{"compound": "Mg₆S₅Se", "space_group": "C2/m, No. 12", "method": "MACE-MPA-0 (machine-learned potential)", "G_VRH [GPa]": 47.86, "isotropic Young's modulus in the Voigt–Reuss–Hill (VRH) scheme [GPa]": 117.7, "polycrystalline Poisson's ratio ν (Hill average)": 0.230, "longitudinal sound speed in the polycrystalline material [km/s]": 6.830, "transverse wave speed c_T in a polycrystalline solid [km/s]": 4.047, "Θ_D (elastic) [K]": 507.0}